Calculated properties

sodium calcium lead chloride (Na$_{2}$CaPbCl$_{6}$) [R3] was studied in vdW-DF3-opt1, where its formation energy equals -2.0 eV/atom. Rb$_{2}$PdCl$_{2}$FBr [Amm2] was studied in DFT (PBEsol), where its compression modulus equals 14 GPa. magnesium aluminum boride (MgAlB$_{4}$) [Immm] was studied in DFT (PBEsol), where its DOS near E$_{F}$ (about ±0.2 eV) equals 0.133 states/eV per atom, its directionally averaged bare plasma frequency equals 6.875 eV and its ρ × λ (directional average) equals 12.51 10⁻¹⁶ Ω m². CuNb2Sb3 [P-4m2] was studied in PET-OMat-S (machine-learned potential), where its softest optical mode frequency at q = 0 (negative if unstable) equals 92.06 cm⁻¹. SrIrSn intermetallic [P4/nmm] was studied in DFT (PBEsol), where its volume per atom equals 25 Å^3/atom. Within DFT-LDA, tantalum vanadium gallium carbide (TaV$_{3}$Ga$_{2}$C$_{2}$) [P3m1] is found to have a DOS near E$_{F}$ (about ±0.2 eV) of 0.536 states/eV per atom. Within DFT (PBEsol), hafnium palladium cobalt silicide (HfPdCoSi$_{2}$) [I$\bar{4}$m2] is found to have a softest optical mode frequency at q = 0 (negative if unstable) of 114.3 cm⁻¹, an ab-plane electron-phonon resistivity at room temperature of 36.39 μΩ-cm, a phonon resistivity ρ$_{ph}$ parallel to c at room temperature of 11.29 μΩ-cm, a λ of 0.328 and a mean free path of electrons at room temperature of 6.988 nm. Pd3Au [I4/mmm] was studied in optB88-vdW, where its E − E(Pm$\bar{3}$m) equals 1.81 meV atom⁻¹. Li$_{2}$H$_{4}$O$_{2}$BrI [Pmm2] (ε_[001] = +0.5%, uniaxial) was studied in DFT (PBEsol) (remark: doubtful: two programs disagree under PBEsol), where its ε(0) equals 11. Within optB86b-vdW, magnesium mercury zinc oxide (Mg$_{4}$HgZnO$_{6}$) [C2/m] (remark: doubtful: it includes the strain energy of another functional's geometry) is found to have a formation energy of -2.2 eV/atom. YZn$_{2}$GaAl intermetallic [Imm2] was studied in r2SCAN meta-GGA, where its λ equals 0.205 and its mean free path of electrons at room temperature equals 19.08 nm. WMo$_{2}$S$_{5}$Se [P3m1] was studied in DFT (PBEsol), where its CBM effective mass equals 0.62 m0. Within DFT (PBEsol), Pb3CdS2Se2 [R3m] (+3.6% shear strain between [11-20] and [1-100]) is found to have a strain energy E$_{s}$ of 2.254 meV atom⁻¹ and a σ$_{shear}$ of 0.785 GPa. Within MGGAC, lutetium aluminum gallium nitride (LuAl$_{2}$Ga$_{2}$N$_{5}$) [R3m] is found to have a calculated lowest direct bandgap of 2.966 eV. Cs$_{5}$HBr$_{3}$F [Cm] was studied in optPBE-vdW, where its formation energy equals -1.8 eV/atom. Within r2SCAN meta-GGA, GaAl$_{2}$BP$_{4}$ [Pm] (remark: doubtful) is found to have an average high-frequency dielectric constant of 8.665 and a zero-frequency electronic refractive index (directional average) of 2.944.